Computed values

a rearranged form of fluorinated β-Ga2O3(010), with terminal F and bridging F, 1.37 nm² cell by HSE06//r2SCAN+rVV10 -> highest occupied level of the slab's upper half (relative to vacuum) -10.48 eV, lowest unoccupied level of the slab's upper half (relative to vacuum) -5.82 eV
otherwise clean Si0.5Ge0.5(001)-(2×1) coherently strained to Si (−2.0% strain), reaction BH2* → BH* + H* (decomposition of an adsorbed fragment; the group's H moves to a surface Si atom that is three or more bonds from its site, and its B atom bonds to a surface Si atom that is two bonds from its site) at the two atoms of one dimer (Si-BH2 and Si-H), slab model with a 2.36 nm² lateral cell by r2SCAN+rVV10 (remark: a state with two lone dangling bonds may have a lower, spin-polarized form; one random arrangement of the alloy; the surface rearranged as it relaxed) -> zero-point correction to the reaction energy 0.00 eV
GaN(10-10) with 1 ML of NH2 on Ga and 1 ML of H on N (1 ML = one per top-layer atom of that element), Cl atom (in Cl3Hf; bonded to Hf; accepting an H bond from N; one of 3 alike) of the adsorbed product of the step N-H* + HfCl4 → N-HfCl3* + HCl, coverage 1.01 × 10¹⁴ cm⁻² by PBEsol ΔSCF on r2SCAN+rVV10 geometries (remark: its lab check passed, but had no case like this; the product may have lower forms) -> core-level Cl 2p3/2 binding energy (from the vacuum level of the adsorbate-free surface, calibrated to one measured line) 202.75 eV
NTi in #225, F bound to the N vacancy by RPBE on rescaled r2SCAN geometries (remark: not checked against measurements) -> log10 of the vacancies per host atom needed to trap half of the F (100 °C) -74.6, log10 of the vacancies per host atom needed to trap half of the F (400 °C) -41.8, log10 of the vacancies per host atom needed to trap half of the F (800 °C) -26.6
association equilibrium [MoO4]²⁻ + C2H5NO2 ⇄ [MoO3(C2H4NO2)(OH)]²⁻ in aqueous medium, ligand, in any protonation state: glycinate by ωB97M-V/C-PCM//B3LYP-D4 with no outer waters (remark: not checked against measurements, and ωB97M-V/SMD's mean absolute error on binding constants is 8.1 log units) -> log10 of the equilibrium constant at 25 °C 1.4
4H-CSi, O-on-C substitution complexed with an O-on-C substitution, lowest-energy configuration for each charge state by HSE06 (remark: not checked against measurements) -> change in formation energy at a hydrostatic volume change of -1.5% (charge -1, Fermi level at the valence band top) 57 meV, change in formation energy at a hydrostatic volume change of +1.5% (charge -1, Fermi level at the valence band top) -64 meV, change in formation energy at -2% biaxial strain in the (001) plane (charge -1, Fermi level at the valence band top) -52 meV
isolated Mg⁰–Si⁰ atom pair, lowest electronic state identified by scalar-relativistic r2SCAN -> energy of the next electron configuration found above the lowest (0.9 Å apart) 0.43 eV, energy of the next electron configuration found above the lowest (1 Å apart) 0.47 eV, energy of the next electron configuration found above the lowest (1.1 Å apart) 0.53 eV, energy of the next electron configuration found above the lowest (1.2 Å apart) 0.64 eV, energy of the next electron configuration found above the lowest (1.3 Å apart) 0.60 eV, energy of the next electron configuration found above the lowest (1.4 Å apart) 0.33 eV
amorphous SiCN:H dielectric whose H atomic fraction is 39% (represented by Si36N22C28H54), reaction Si-N + HF → Si-F + H-N of one molecule with one Si-N bond, for one 1.76 Å Si–N bond chosen for a low-energy transition state, attacked Si bonded to 1 H, 1 N and 2 C, leaving N bonded to 3 Si at 106° and 117° to that bond by PBE0-D3(BJ) on r2SCAN+rVV10 geometries (remark: the same calculation in r2SCAN+rVV10 missed its lab check on reaction energies; the glass is a bond-switching model) -> reaction energy (from the free gas and the empty glass, negative if favourable) -1.14 eV
a-InGaZnO4 at a low density of 5.53 g/cm³, O atom (bonded to 1 In, 1 Ga and 1 Zn; 3.44 Å from the defect) at an O vacancy holding one H (charge +1; as H on metal; the missing O was bonded to 1 Ga and 2 Zn; nearest metals Ga at 1.7 Å, Zn at 1.8 Å, Zn at 2.4 Å, Zn at 3.3 Å and Zn at 3.4 Å) by HSE06 on r2SCAN geometries (remark: such values missed their lab check; a learned potential made the glass) -> quadrupole coupling C_Q of ¹⁷O 5.87 MHz
CH3C(CH2)CH2(ads) on Ru(10-11) by rev-vdW-DF2 -> shortest bond from adsorbate C to surface Ru 2.12 Å, shortest bond from adsorbate H to surface Ru 2.00 Å, C-H bond length within the adsorbate 1.15 Å, longest C-C bond length within the adsorbate 1.50 Å
SiTi in #62, F substituting for Ti in an off-center position by RPBE (remark: not checked against measurements) -> formation energy relative to that of F's most stable site (extreme Ti-rich limit, where a native defect costs no energy) 5.12 eV, formation energy relative to that of F's most stable site (extreme Si-rich limit, where a native defect costs no energy) 0.00 eV, formation energy relative to that of F's most stable site (chemical potentials midway between their two extremes) 1.93 eV
gaseous V(O)Me3, name: trimethyloxovanadium by ωB97X-D3(BJ) -> Hirshfeld charge on the V atom 0.52 e, Hirshfeld charge on the O atom -0.30 e, Hirshfeld charge on each methyl ligand -0.07 e
amorphous InGaO_x (In/Ga = 1/1), O atom (bonded to 2 In and 2 Ga; to 1 In and 2 Ga without the defect; 2.62 Å from the defect) at interstitial H (charge -1; as a hydroxyl; nearest metals In at 2.4 Å, Ga at 2.5 Å, In at 2.5 Å, In at 2.7 Å and Ga at 3.0 Å) by r²SCAN (remark: such values missed their lab check; a learned potential made the glass; metals trap two of the electrons, and in HSE06 such forms are almost never as stable as charge +1; includes a lasting rearrangement of the glass) -> quadrupole coupling C_Q of ¹⁷O 3.93 MHz, field-gradient asymmetry η 0.89
rock-salt GaN co-doped with 4.17 at.% Zn and 4.17 at.% Ti (cation basis), no applied stress, one SQS realization with cell contents Ga44Zn2Ti2N48 by LDA (remark: the same calculation in HSE06 missed its lab check) -> theoretical band gap (counting any defect levels) 0.57 eV
isolated Se⁰–Sn⁰ atom pair, different orbitals for different spins, lowest state found by scalar-relativistic ωB97M-V (remark: unlike r2SCAN's) -> net number of unpaired spins (0.3 Å apart) 0.00, net number of unpaired spins (0.5 Å apart) 2, net number of unpaired spins (0.6 Å apart) 0.00
clean (111) facet of Pt, bis(tert-butylimido)bis(dimethylamido)molybdenum adsorbed, 1.07 nm² of surface per supercell by optB88-vdW//r2SCAN+rVV10 (remark: not checked against measurements; its electronic state is in doubt) -> molecular adsorption energy (negative if bound) -3.12 eV